clean (0001) surface of β-Si3N4, surface N atom (bonded to 2 Si, and to Al of the adsorbate; 0.3 Å below the adsorbate-free surface's top heavy atom) beside intact adsorbed AlMe2(OiPr), θ = 0.67 nm⁻² by HSE06 ΔSCF on r2SCAN+rVV10 geometries (remark: its lab check passed, but had no case like this; the surface is metastable, as it has a lower form; at best metastable, as a reacted form is lower) -> N 1s core-level binding energy (CLBE, from the surface's pre-adsorption vacuum level, aligned to one measured peak) 402.77 eV, XPS chemical shift of N 1s from the substrate component 0.12 eV
AlN (10-10) face with all top aluminum sites singly occupied by NH2 and all top nitrogen sites singly occupied by hydrogen, surface N atom (bonded to Al, and to Ta of the adsorbate; accepting 2 H bonds from N; level with the adsorbate-free surface's top heavy atom) beside the adsorbed product of the step N-H* + N-Ta(NH2)4* → (N)2Ta(NH2)3* + NH3 (earlier: TaCl5 binds at N-H and loses Cl as HCl, then NH3 replaces the grafted group's Cl with NH2, releasing HCl (four times)), θ = 1.08 nm⁻² by r2SCAN ΔSCF on r2SCAN+rVV10 geometries (remark: its lab check passed, but had no case like this; one NH2 had gained or lost an atom beforehand, which the equation doesn't show; the product may have lower forms) -> N 1s core-level binding energy (CLBE, from the surface's pre-adsorption vacuum level, aligned to one measured peak) 399.91 eV, XPS chemical shift of N 1s from the substrate component -0.96 eV, N 1s BE shift from the substrate line (initial-state part only) -0.76 eV, final-state relaxation term in BE(N 1s) − BE(substrate N 1s) -0.20 eV
hydroxylated monoclinic HfO2(-111), with 2.3 terminal OH and 2.3 bridging OH per nm², N atom (in C16H40N4Ta; bonded to C and Ta) of reacted Ta(NtBu)(NEt2)3 (turned into C16H40N4Ta (with H from the slab, on O)), coverage 0.57 per nm² by PBEsol ΔSCF on r2SCAN+rVV10 geometries (remark: its lab check passed, but had no case like this; other products may be lower) -> N 1s core-level binding energy (CLBE, from the surface's pre-adsorption vacuum level, aligned to one measured peak) 401.55 eV